Computed values

When a surface Co atom (bonded to 9 Co, and to C of the adsorbate; 0.1 Å above the adsorbate-free surface's top heavy atom; one of 6 alike) beside reacted InMe3 (split into CH3In (on Co) and 2 × CH3 (on Co)) on clean Co(0001) (coverage 1.19 per nm²) is calculated with PBEsol ΔSCF on r2SCAN+rVV10 geometries (remark: its lab check passed, but had no case like this; other products may be lower; about the mean of a spin-split line), the Co 2p3/2 chemical shift referenced to the substrate's own Co 2p3/2 line is -0.14 eV.